Calculated properties

BLYP run on Ni₇Ag (space group Fm3̄m), substitutional cobalt on the nickel site (CoNi) (next to 2 Ag and 10 Ni), 14.3% Co finished: density of states within about 0.4 eV of the Fermi level = 1.408 states/eV per atom, spin polarisation near the Fermi level = -68.74 %, net spin moment of the cell = 4.952 μB, largest spin moment on one atom = 1.683 μB